Computed values

Q: What does MACE-MPA-0+D3(BJ) (machine-learned potential) give for MoWS₂Te₂ [P-6m2, hexagonal] (remark: without LO-TO splitting)?
A: The highest phonon wavenumber at q = 0 (without LO–TO splitting) is 404 cm^-1.

Q: What does PET-OMat-S+D3(BJ) (machine-learned potential) give for MoSSe [P-3m1, trigonal]?
A: The V/N is 18.6 A^3/atom.

Q: What does DFT (PBE) give for Mo4PtNi3 [P4/mmm]?
A: The V/N is 13.8 A^3/atom.

Task: estimate the DFT (PBEsol) result for ScInN₂ [R-3m, rhombohedral] (-2.4% biaxial strain in the (0001) plane).
Answer: strain energy per atom 19.89 meV atom⁻¹ and mean in-plane normal stress in the tension-positive convention -11.62 GPa

Q: What does DFT (PBEsol) give for Sc2InYN4 [P2/m]?
A: The hole effective mass (harmonic mean over directions) is 0.383 m0.

Q: What does DFT (LDA) give for Sr₃Mo₂O₉ [R-3c, rhombohedral]?
A: The V/N is 12.5 A^3/atom.

Task: estimate the DFT (PBEsol) result for hexagonal-diamond germanium.
Answer: bulk modulus B0 66 GPa
Experimentally, Ge (diamond structure, Fd-3m) has a bulk modulus of 74.9 GPa (295 K).

Task: estimate the DFT (PBEsol) result for Au5Sb [R32] (+0.8% biaxial strain in the (0001) plane) (remark: doubtful).
Answer: mean density of states in a window of roughly ±0.2 eV centred on EF 0.261 states/eV per atom and strain energy per atom 0.605 meV atom⁻¹

Q: What does DFT (PBEsol) give for rhodium aluminide (RhAl) [P6₃/mmc, hexagonal]?
A: The V/N is 13.8 A^3/atom.

Q: What does DFT (PBEsol) give for MgZnO₂ [Pmc2₁, orthorhombic] (-2% uniaxial strain along [100]) (remark: without LO-TO splitting)?
A: The highest phonon wavenumber at q = 0 (without LO–TO splitting) is 551 cm^-1.

Task: estimate the MACE-MPA-0 (machine-learned potential) result for Cu₂GaAl₂ [P3m1, trigonal] (remark: without LO-TO splitting).
Answer: highest phonon wavenumber at q = 0 (without LO–TO splitting) 306 cm^-1

Task: estimate the DFT (PBEsol) result for Li₂TaNbO₆ [Amm2, orthorhombic] (at 20 GPa).
Answer: V/N 11.3 A^3/atom

Task: estimate the DFT (LDA) result for a sheet of GeBi2Te4 (remark: doubtful).
Answer: VBM depth below vacuum 4.86 eV

Q: What does rev-vdW-DF2 give for MgZnSn₂H₆ [Amm2, orthorhombic]?
A: The calculated bandgap energy is 0.00 eV.

Q: What does MACE-MPA-0 (machine-learned potential) give for InGaAl₂O₆ [R3, rhombohedral] (+3% uniaxial strain along [11-20])?
A: The strain energy per atom is 7.505 meV atom⁻¹ and the uniaxial stress (tension positive) is 8.010 GPa.

Q: What does DFT (r2SCAN) give for YScInN₃ [P3m1, trigonal]?
A: The direction-averaged optical dielectric constant is 8.275.

Task: estimate the AM05 result for TaNb3C2N2 [C2/m] (+4.5% biaxial strain in the (100) plane, other dimensions held).
Answer: mean density of states in a window of roughly ±0.2 eV centred on EF 0.392 states/eV per atom, strain energy per atom 91.96 meV atom⁻¹ and mean in-plane normal stress in the tension-positive convention 27.38 GPa

Q: What does DFT (PBEsol) give for TaWN₂ [P3m1, trigonal] (-0.8% biaxial strain in the (0001) plane)?
A: The V/N is 12.1 A^3/atom.

Q: What does LAK give for Ta₂CoCuSn₂ [P3m1, trigonal]?
A: The mean density of states in a window of roughly ±0.2 eV centred on EF is 0.531 states/eV per atom.

Task: estimate the DFT (PBE) result for chalcopyrite silver aluminum selenide [I-42d, tetragonal] (remark: without LO-TO splitting).
Answer: highest phonon wavenumber at q = 0 (without LO–TO splitting) 343 cm^-1

Task: estimate the DFT (PBE) result for Mn₃Co₆Ga₂Ge [P-3m1, trigonal] (remark: doubtful: the average over energy may be far from the value at the Fermi level itself, and can even change the other way).
Answer: spin polarization near EF 71.17 %

Task: estimate the GFN1-xTB (tight binding) result for Al₅PAs₄ [I-4, tetragonal].
Answer: V/N 21.6 A^3/atom

Task: estimate the DFT (PBE) result for MnVO₄ [Cmmm, orthorhombic].
Answer: magnetic moment per atom 0.62 μB per atom

Q: What does DFT (PBE) give for Re₂MoO₉ [P4/mmm, tetragonal] (-2% uniaxial strain along [110])?
A: The a-axis lattice constant is 3.787 angstrom, the lattice parameter c is 11.42 angstrom, the volumetric mass density is 6.213 g/cm³, the nearest-neighbor distance averaged over all atoms is 1.887 angstrom, the distance from rhenium to the closest atom in its first coordination shell is 1.871 angstrom and the first-shell Re bond distance (max.) is 1.905 angstrom.